Simulation summary

r²SCAN+rVV10 run on clean m-HfO₂(1̄11), surface Hf atom (bonded to 6 O, and to O of the adsorbate; 1.3 Å below the adsorbate-free surface's top heavy atom) beside reacted SiMe3(OH) (split into C3H9OSi (on Hf) and H (on O)), coverage 0.76 per nm² (remark: other products may be lower) finished: minimum Hf–O bond length = 2.08 Å, largest bonded Hf–O distance = 2.31 Å, surface–adsorbate Hf–O bond length = 1.99 Å